Calculated properties

* amorphous SiO2 presenting 1.4 free OH per nm², ligand transfer O* + BF3 → O-BF2* + F*, which hands F to a top Si atom (originally bonded to 4 O), periodic surface cell, 1.45 nm² in area: rev-vdW-DF2//r2SCAN+rVV10 (remark: not checked against measurements; one patch of a glass that a learned potential made; the site is in a strained three-membered ring; the surface is metastable, as it has a lower form) reaction barrier with respect to the adsorbed reactant 0.32 eV, transition state energy with respect to the separated reactants -0.07 eV, backward reaction barrier 1.57 eV, overall barrier (largest rise from any state to a later one) 0.32 eV